{"compound": "TiAl", "space_group": "No. 123", "system": "random distribution of interstitial nitrogen, concentration of 5.9 per 100 host sites", "method": "LDA on PBEsol geometries", "density of states at the Fermi level [states/(eV atom)]": 0.80}
{"compound": "the first transition state in the aqueous cleavage of the Si-O bond of Si(OH)3-OH by water (helped by acetic acid)", "system": "3 further explicit waters, etchant at 1 mol/L, associative path; at this point: Si-O forms and 2 H transfers", "method": "ωB97M-V/SMD//B3LYP-D4", "Si-O Wiberg bond order (bond to the leaving group)": 0.53, "intrinsic atomic orbital charge on the central Si [e]": 1.90, "intrinsic atomic orbital charge on the leaving O [e]": -0.73, "Si-O Wiberg bond order (forming bond)": 0.46}
{"compound": "oxygen monovacancy in the near-interface region of nitrogen-incorporated SiO₂ on the 4H-SiC polar faces", "system": "0.4 Å into the amorphous SiO2 from interface 1, the Si face, (0001), of 4H-SiC against nitrided SiO2, total charge 0, reaction: Si-Si + HCl → Si-Cl + H-Si", "method": "r2SCAN meta-GGA", "remark": "one path at one site in one model; may include a change elsewhere in the stack; only H's modes are counted; not checked against measurements", "zero-point correction to the forward barrier (with hydrogen) [eV]": -0.100, "zero-point correction to the forward barrier (with deuterium) [eV]": -0.071, "zero-point correction to the reverse barrier (with hydrogen) [eV]": -0.125, "zero-point correction to the reverse barrier (with deuterium) [eV]": -0.089, "zero-point correction to the reaction energy (with hydrogen) [eV]": 0.025, "zero-point correction to the reaction energy (with deuterium) [eV]": 0.018}
{"compound": "a-TiSi₂O₆", "system": "reaction Si-O + H2O → Si-OH + H-O of one molecule with one Si-O bond, attack on Si bonded to 4 O, cleaving one typical 1.61 Å bond to O that bridges 2 Si at 134°", "method": "transition-state theory on r²SCAN+rVV10", "remark": "not checked against measurements; a learned potential made the glass; other bonds change too; the search is unsure in glasses with a metal; includes the molecule's move from another atom, where it may react more easily; rough, as the saddle's unstable mode wasn't resolved; the attacked bond doesn't fully break; no tunnelling or back reaction", "log10 of the rate constant in s⁻¹ (once the molecule is beside the bond, 400 °C)": -3.1, "log10 of the rate constant in s⁻¹ (once the molecule is beside the bond, 900 °C)": 3.6}
{"compound": "bulk crystalline FeF₃", "space_group": "R-3c", "system": "etch reaction FeF3(s) + HBr(g) → FeF2Br(g) + HF(g)", "method": "rev-vdW-DF2//r²SCAN+rVV10", "remark": "only r2SCAN+rVV10 has a lab check's verdict", "overall reaction energy per atom removed [eV]": 1.79}
{"compound": "intermediate in the gas-phase ligand-exchange reaction TaH(CH₃)₂Cl₂ + BH₃ → TaH₂(CH₃)Cl₂ + BH₂CH₃", "system": "singlet, with both the reactant and the product bonds", "method": "r²SCAN-D4//ωB97X-D3(BJ)", "remark": "not checked against measurements", "enthalpy at 298 K relative to the separated reactants [kJ/mol]": -158.4}
{"compound": "a-InGaO (In:Ga = 1:1)", "system": "O atom (bonded to 1 In and 2 Ga; 3.43 Å from the defect) at an O vacancy holding two H (charge +2; as one H on metal and a hydroxyl; the missing O was bonded to 2 In and 2 Ga; nearest metals Ga at 2.0 Å, In at 2.3 Å, Ga at 2.3 Å, In at 3.0 Å and In at 3.3 Å)", "method": "HSE06 on r²SCAN geometries", "remark": "such values missed their lab check; a learned potential made the glass", "quadrupole coupling C_Q of ¹⁷O [MHz]": 5.95}
{"compound": "Cu", "space_group": "Fm-3m", "system": "Ge-O pair (Ge on Cu's site and interstitial O), 108-site supercell", "method": "r2SCAN meta-GGA", "remark": "not checked against measurements", "binding energy (of the most stable configuration found, positive if they attract) [eV]": -0.002}
{"compound": "a shorted capacitor of polar (Pca21) HfO2 (111) between Ru(0001) electrodes", "system": "6 cation planes thick, hcp Ru strained to fit the film, abrupt single-domain model, polarization counted from cubic fluorite, with 1/2 O added and 1/2 H added for each outermost cation at its top interface, polarized away from the top interface", "method": "r²SCAN+rVV10", "remark": "not checked against measurements", "out-of-plane zero-field polarization of the structure in the film's middle (counted from cubic fluorite) [μC/cm²]": 29.4, "electric displacement field in the film's middle [μC/cm²]": 28.8, "out-of-plane strain in the film's middle (relative to the bulk at the same in-plane lattice) [%]": 0.0, "mean out-of-plane polar cation-anion offset in the bulk [Å]": 0.17}
{"compound": "slab of Ge(110) whose top-layer atoms are each capped with one H", "system": "etch step (*Ge)(*GeH)GeF2 + HF(g) + HF(g) → (*Ge)GeF3 + *GeH2 + HF(g) (HF breaking the Ge-Ge chain bond, with a second HF as the proton's relay; once the site has reacted with 1 HF), simulation cell of 1.36 nm²", "method": "RPBE//r²SCAN+rVV10", "remark": "not checked against measurements", "co-adsorption energy of both molecules before reaction (negative if bound) [eV]": -0.41, "reaction energy (from the separated reactants to the separated products) [eV]": 0.84, "reaction energy (from the separated reactants to the separated products, at the best site found) [eV]": 0.63, "reaction energy (from the separated reactants to the adsorbed products, before desorption) [eV]": 0.65}
{"compound": "substitutional Zn on an Hf site near the amorphous HfO₂/amorphous InGaZnO₄ interface", "system": "a-HfO₂ side, 1.3 Å from interface 2, site with 6 O nearest neighbors", "method": "HSE06 hybrid DFT", "remark": "one site in one model; a metastable level; this method missed its lab check", "transition level above valence band of amorphous InGaZnO4 (-1/-2) [eV]": 1.86, "transition level below conduction band of amorphous InGaZnO4 (-1/-2) [eV]": 0.77, "transition level above valence band of amorphous HfO2 (-1/-2) [eV]": 1.36, "transition level below conduction band of amorphous HfO2 (-1/-2) [eV]": 4.19}
{"compound": "Bi interstitial in hydrogenated amorphous silicon nitride (a-SiN:H, 20 at.% H)", "system": "for q = +1, averaged over cells with only the lowest-energy site of each counted", "method": "r2SCAN meta-GGA", "remark": "this method missed its lab check; the glass is a bond-switching model; the guest binds to a flaw of the glass in some cells", "distance from Bi to its nearest atom [Å]": 2.12}